[PBEsol] TiV4C5 in R-3m, external pressure of 6 GPa: average DOS within approximately ±0.2 eV of the Fermi level = 0.410 states/eV per atom
[HSE12s] Ag2Ir2Ca3SrN2 in Fmmm: average DOS within approximately ±0.2 eV of the Fermi level = 0.384 states/eV per atom, polycrystalline shear modulus in the Voigt-Reuss-Hill approximation = 43.89 GPa, Hill-averaged Young's modulus = 111.4 GPa, ν (Hill average) = 0.269, aggregate compressional wave velocity VP = 4.503 km s⁻¹, isotropic aggregate VS = 2.530 km s⁻¹
[PBEsol] Sn3CuNd in I4mm (remark: not the ground state; doubtful: the run may have ended in a false, metastable or unconverged electronic or spin state): formation energy from the elements = -0.35 eV/atom
[MACE-MPA-0 (machine-learned potential)] Mo8Cr in I4/mmm: lowest optical phonon frequency at Γ (imaginary shown as negative) = 132.6 1/cm
[r²SCAN] AlGaRh2Ta2 in P-6m2: formation energy from the elements = -0.59 eV/atom
[PBEsol] Pb3GeS4 in Pmn21: formation energy from the elements = -0.46 eV/atom
[LDA] simple cubic Si, (001)-plane biaxial strain: +0.75%: average DOS within approximately ±0.2 eV of the Fermi level = 0.433 states/eV per atom, average band velocity magnitude at EF = 13.13 10⁵ m/s
[MS-B86bl] SnIr in Cmcm (remark: doubtful: it includes the strain energy of another functional's geometry): formation energy from the elements = -0.21 eV/atom